Crystal, Symmetry, System, Functional, Remark, Result
GaN, -, "(Cd_Ga + Ge_Ga) complex, ground-state structure at each charge state q", HSEsol, not checked against measurements, "defect relaxation volume in charge state +1 at E_F = E_VBM 7.1 Å^3; ΔV_rel (q = +1, E_F = E_C) 12.9 Å^3; linear strain dependence of the formation energy under in-plane biaxial tension on (001), defect charge +1, Fermi level pinned at the valence band edge -148 meV/%; minimum ∂E_form/∂ε over orientations, uniaxial tension along [100] with lateral relaxation, charge state +1, Fermi level at E_v -86 meV/%; max ∂E_form/∂ε for [100] uniaxial stress, tension positive, maximum taken over orientations, charge state q = +1, ε_F = VBM -19 meV/%"
a shorted capacitor of tetragonal (P4mm) PbTiO3 (001) between NbO2-ended SrNbO3(001) electrodes, -, "17 cation planes thick, ending in PbO, cubic perovskite SrNbO3 strained to fit the film, started as one domain, polarity named as it started, planes counted from the interface that the polarization points away from", r²SCAN+rVV10, "not checked against measurements; the film split into two opposed domains, so its polarization and field are only means; the relaxation didn't fully converge", N(E_F) in cation plane 1 0.0074 per eV per cation; N(E_F) in cation plane 2 0.61 per eV per cation; N(E_F) in cation plane 3 0.0071 per eV per cation; N(E_F) in cation plane 4 0.62 per eV per cation; N(E_F) in cation plane 5 0.0076 per eV per cation; N(E_F) in cation plane 6 0.72 per eV per cation
reactant complex of the gas-phase abstraction Ir(Me-amd)(CO)2 + CH3 → Ir(CH3NC(CH3)NCH2)(CO)2 + CH4, -, "doublet; Me-amd: N,N'-dimethylacetamidinate", PW6B95-D3(BJ)//ωB97X-D3(BJ), not checked against measurements, ΔH_298 with respect to the isolated reactants -6.4 kJ mol⁻¹
orthorhombic Al6Re, #63, ideal stoichiometry, RPBE + transition-state theory with r²SCAN vibrations, the same calculation in r2SCAN missed its lab check on diffusion in compounds; a lower path may exist, "E_a of the formula-unit net-transport diffusivity (not tracer) at 300 °C, ∥ a 3.83 eV; log10 of the mass-transport (not tracer) diffusion coefficient of whole formula units in cm²/s at 100 °C along the a axis -49.7; log10 of the mass-transport (not tracer) diffusion coefficient of whole formula units in cm²/s at 300 °C along the a axis -31.7; log10 of the mass-transport (not tracer) diffusion coefficient of whole formula units in cm²/s at 400 °C along the a axis -26.7"
m-HfO2, -, "Ni_i defect, μ_tot(q = +3) = 1 μB, μ_tot(q = +2) = 0 μB", DD-r²SCAN, the host itself traps this carrier about as well, ε(3+/2+) − E_v 1.07 eV; E_c − ε(3+/2+) 5.51 eV
Si2N2O, Cmc21, "Ni on Si's site, charge +1, spin 5/2, about C1 symmetry, nucleus: N with 2 Si at 1.75 Å and 1 Ni at 1.85 Å, 1.85 Å from the atom with the most spin", r²SCAN on HSE06 geometries, -, ¹⁴N nuclear quadrupole coupling constant 2.29 MHz; Voronoi atomic spin population ρ 0.699 electrons
alpha-Al2O3, #167, "As_O defect, 1 × 10²⁰ cm⁻³ neutral defects, each with 1 unpaired spin", HSE06 (partly with r²SCAN force constants) + T-matrix and Boltzmann transport, the same calculation in r2SCAN missed its lab check; leaves out scattering by the defect's spin or reorientation, mean phonon-defect scattering rate at 2 THz (mass perturbation only) 0.41 ns⁻¹; mean phonon-defect scattering rate at 3 THz (mass perturbation only) 2.8 ns⁻¹; mean phonon-defect scattering rate at 4 THz (mass perturbation only) 15 ns⁻¹; mean phonon-defect scattering rate at 6 THz (mass perturbation only) 130 ns⁻¹; mean phonon-defect scattering rate at 8 THz (mass perturbation only) 67 ns⁻¹; mean phonon-defect scattering rate at 12 THz (mass perturbation only) 30 ns⁻¹
bare Mo(110), -, "band of the symmetric C-H stretch of CH3 bonded to In (one mode per cell) at the reacting site after the step InMe3 → InMe2* + Me*, 1.1 nm² cell", DFT-PBEsol, not checked against measurements; the product may have lower forms, infrared intensity per cell for polarization perpendicular to the surface 5.4 km/mol
InGaAs2, -, "struck Ga lattice atom, single 24.8 eV PKA trajectory in CuAu-ordered zinc blende, 144-atom cell, T = 0 K, struck atom bonded to 4 As, kick [0.32 -1 -0.62] at 23° from the nearest bond, line passing 1.0 Å from the As atom 2.3 Å ahead", r²SCAN molecular dynamics, -, recoil atom displacement after 58.37 fs 2.87 Å; recoil atom displacement after 87.13 fs 3.17 Å; recoil atom displacement after 128.64 fs 3.21 Å; recoil atom displacement after 194.22 fs 3.69 Å; recoil atom displacement after 296.24 fs 3.65 Å; recoil atom displacement after 436.59 fs 2.80 Å
BCl3 adsorbed on AlN(0001) with OH on 3/4 of the top Al atoms and H2O on the remaining 1/4, -, 1.00 intact molecules per nm², r²SCAN+rVV10, "the slab has an unscreened polarization field; the surface is metastable, as it has a lower form; a bond of the surface opens", "energy cost of deforming the surface to its adsorbed geometry 2.76 eV; deformation energy of the adsorbate 2.79 eV; adsorbate-surface interaction energy E_int at the adsorbed geometry -7.47 eV; E_ads,nl (nonlocal dispersion part of the adsorption energy) -0.36 eV; ΔE_ZPE on adsorption 0.04 eV; largest harmonic wavenumber of the adsorbed species 1264 cm^-1"
cubic Al, #225, "random substitution of aluminum by gallium, defect-to-lattice-site ratio 25.0:100", LDA on PBEsol geometries, "a cell changed shape, which a film might not allow", Fermi-level DOS per atom 0.41 states/(eV atom)
cubic Si, #227, "Hf_i at the 90° Shockley partial, Burgers vector 1/6⟨112⟩, line along ⟨110⟩, glide plane (111), core structure: glide set, with the single-period reconstruction, one defect per 15.4 Å of line", HSE06 on r²SCAN geometries, not checked against measurements, "lowest-formation-energy charge state in the dislocation core, E_F at midgap 1 e; lowest-formation-energy charge state in the bulk crystal, E_F at midgap 1 e; Fermi level above the bulk VBM at which the defect at the core changes between charge states +2 and +1 0.37 eV; Fermi level above the bulk VBM at which the defect at the core changes between charge states +1 and 0 0.59 eV; ε(+3/+2) − E_VBM in the bulk 0.07 eV; ε(+2/+1) − E_VBM in the bulk 0.25 eV"
"Ge(100)-(2×1), with one H on each dimer atom", -, "Si atom (in C4H12NSi; bonded to 2 H and N, and to Ge of the surface) of the adsorbed product of the step Ge-H* + SiH2(NEt2)2 → Ge-SiH2(NEt2)* + HNEt2, coverage 0.78 per nm²", r²SCAN ΔSCF on r²SCAN+rVV10 geometries, not checked against measurements; the product may have lower forms, Si 2p3/2 XPS binding-energy shift referenced to Si bonded to 2 H and 2 N in gaseous H2Si[N(C2H5)2]2 -1.18 eV; initial-state part of the Si 2p3/2 shift (relative to Si bonded to 2 H and 2 N in gaseous SiH2(NEt2)2) 0.85 eV; final-state (screening) part of the Si 2p3/2 shift (relative to Si bonded to 2 H and 2 N in gaseous SiH2(NEt2)2) -2.03 eV
monoclinic ZrO2, -, "Ga_Zr defect, μ_tot(q = 0) = 1 μB, μ_tot(q = -1) = 0 μB", hybrid DFT (HSE06), the same atoms are lower as another defect; such energies were too low in their lab check, vertical photoluminescence energy for electron capture at charge 0 3.05 eV
rutile SnO2, -, "(In_Sn + N_O) complex, charge +3, C1 symmetry, local vibrational mode: the highest of 2 found about its light atoms", DFT (r2SCAN), "its lab check passed, but had no case like this", ω_harm 1080 cm^-1; harmonic vibrational frequency with the defect's ¹⁴N replaced by ¹⁵N 1061 cm^-1; harmonic wavenumber after ¹⁶O → ¹⁸O isotopic substitution of one oxygen atom 1.35 Å from the defect's nitrogen 1060 cm^-1
2H-WSe2, #194, "Va_W defect, μ_tot(q = 0) = 2 μB, μ_tot(q = -1) = 3 μB, q = 0 in a metastable atomic configuration", HISS, the spin is unsure; this method missed its lab check, ε(0/1−) − E_v 0.38 eV; E_c − ε(0/1−) 1.16 eV